Calculated properties

1. ordered LaB2O4Br0.5Cl0.5 (P1, #1): AM05 cell volume per atom 13.7 Å^3/atom
2. In3NAsSb (P3m1, #156), Si-for-As substitution, substitution level 1/4: r2SCAN (remark: doubtful: it includes the strain energy of another functional's geometry) substitutional energy 1.43 eV